PdPt3Ge2 [Pmc21] by r2SCAN+rVV10 → density of states within about 0.4 eV of the Fermi energy 0.183 states/eV per atom
Zr2N2Se [P63/mmc], Ge substituting for N, 1 in 16 by PBEsol → substitution energy 6.2 eV
HfZr2TiO8 [P-42m], neutral Zr interstitial, 24-atom cell by HSE06 → calculated widest band gap in the vicinity of the Fermi level 3.023 eV, calculated gap between the highest occupied and lowest unoccupied levels 1.108 eV
AgCu2 [I4/mmm], (110) surface, 3.8 Å film by HSE06 → electron work function 4.4 eV
SnSi3C [C2/m], neutral Si vacancy (next to 1 C), 30-atom cell by HSE06 → density of states within about 0.4 eV of the Fermi energy 0.230 states/eV per atom
Mg4PdPtH8 [Cmmm] by r²SCAN → ρ_calc 5.383 g cm⁻³, average nearest-neighbor distance ⟨dNN⟩ 1.830 angstrom, cell parameter a 4.427 angstrom, b-axis lattice constant 12.79 angstrom, c lattice constant 4.432 angstrom, average distance from Pd to its 2 nearest neighbors 1.619 angstrom
Sc2Co2Zn, (100) surface slab, about 10 Å thick (on the ordered crystal's own axes), with Mn for the outermost Co by HSE06 → density of states within about 0.2 eV of the Fermi energy 0.472 states/eV per atom, spin polarisation in the vicinity of the Fermi level -6.24 %, largest on-site spin moment 3.958 Bohr magnetons
Hf5Se6Te4 [Cm], 2D sheet, 2 layers by HSE06+D3(BJ) → calculated energy band gap 0.4 eV
Pd9Au2Zn [P4/mmm], Li substituting for Pd (site 1 of 4), 1 in 18 by HSE06 → density of states within about 0.4 eV of the Fermi energy 0.638 states/eV per atom
HfNbSn (0 0 1) surface [I4/mmm], 15.2 Å film by BEEF-vdW → electron work function 3.9 eV
Tl2Hg3Se4 [C2/c], In substituting for Tl, 1 in 8 by HSE06 (remark: doubtful: it includes the strain energy of another functional's geometry) → substitution energy 0.3 eV
Mg8Ag6Sn [R-3] by LDA → calculated energy band gap 0.0 eV
Fe6BSi2 [P31m], neutral Fe vacancy (14-fold site), 27-atom cell, from the pure elements by PET-OMat-S (machine-learned potential) → energy of formation 1.8 eV
Ga5Al3N5P3 [P3m1], point defect Ge_Ga (site 4 of 5), 1 in 15 by r2SCAN+SOC → substitution energy 1.6 eV
AgHgPS4 [Pc], neutral point defect P_Hg, 28-atom cell by PBEsol+D3 → total magnetization of the cell 1 Bohr magnetons, largest on-site spin moment 0.378 Bohr magnetons
BaCu [R-3m], neutral point defect O_i, 28-atom cell by PBEsol (remark: doubtful: the average over energy may be far from the value at the Fermi level itself, and can even change the other way) → density of states within about 0.4 eV of the Fermi energy 0.708 states/eV per atom
Zr3S2Se4, neutral point defect V_Zr (next to 4 S and 2 Se) in a sheet, 27-atom cell, from the pure elements by r²SCAN → energy of formation 7.3 eV
ScAsTe [P4/nmm], Si substituting for As, 1 in 8 by PBEsol (remark: doubtful) → substitution energy 0.5 eV
LaScH2I4 [C2/m] by PET-MAD-S 1.6+D3(BJ) (machine-learned potential) → arithmetic mean of the Voigt and Reuss shear moduli 14.26 GPa, polycrystalline Young's modulus (Hill) 35.98 GPa, maximum zone-centre phonon frequency ω_max of the modelled cell 952.6 1/cm, ΔH_mix relative to LaHI2 (P63/mmc) and ScHI2 (P63/mmc) 31.35 meV atom⁻¹, Poisson's ratio (Hill) 0.262
SrPtAs [P-6m2] by HSEsol → density of states within about 0.2 eV of the Fermi energy 0.389 states/eV per atom, average vF 7.438 10⁵ m/s
SrZnO2 (strontium zinc oxide) [Pna21] by MACE-MPA-0 (machine-learned potential) → heat of formation -2.2 eV/atom
Mg2Zn5Te7 [Imm2], neutral point defect V_Mg, 28-atom cell by r²SCAN → largest on-site spin moment 0.028 Bohr magnetons
SrMg2H6 (10-11) surface [P-31m], 10.0 Å film by HSE06 (remark: doubtful: the run may have ended in a false, metastable or unconverged electronic or spin state) → electron affinity 1.8 eV
cubic hafnium pyrovanadate [Pa-3], point defect Sb_Hf, 1 in 4 by r²SCAN → calculated widest band gap in the vicinity of the Fermi level 2.688 eV, calculated gap between the highest occupied and lowest unoccupied levels 0.000 eV
Cu2HgSnSSe3 [Cm] by HSE06 → calculated widest band gap in the vicinity of the Fermi level 0.413 eV, calculated gap between the highest occupied and lowest unoccupied levels 0.413 eV
SnPtO4 [P2/m], neutral Sn vacancy, 24-atom cell by BLYP (remark: doubtful) → total magnetization of the cell 2.08 Bohr magnetons
ZrTi5C6 [P4/mmm], point defect B_C (site 3 of 4), 1 in 24 by r²SCAN → cell parameter a 3.126 angstrom, c lattice constant 13.18 angstrom, mean dopant-site bond length (CN = 6) 2.269 angstrom, relative variation of the volume per atom 0.447 %
In2Al2BAs5 (11-20) surface [R3m], 6.0 Å film by TM → VBM depth below vacuum 4.7 eV
HfPt3S8 [C2/m], 2D sheet, 2 layers by rVV10 → electron affinity 5.4 eV
Si7C5 [Pm], neutral point defect V_C (site 5 of 5), 24-atom cell, C-rich by HSE06 (remark: doubtful: it includes the strain energy of another functional's geometry) → energy of formation 1.8 eV
BaLa2Pt [R-3m] by r²SCAN → cell parameter a 4.313 angstrom, c lattice constant 31.23 angstrom, ρ_calc 6.042 g cm⁻³, average nearest-neighbor distance ⟨dNN⟩ 3.280 angstrom, closest atom–atom distance 2.936 angstrom
Pd3In (1 0 0) surface [Pmmn], 6.9 Å film by PET-OMat-S (machine-learned potential) → specific surface energy 1.1 J m-2